Computed values

ωB97M-V/SMD//B3LYP-D4 with no outer waters run on aqueous [BF3(H2O)], tetrahedral, singlet finished: Wiberg bond index (WBI) between B and F = 0.76, Wiberg bond index (WBI) of the B–water bond = 0.55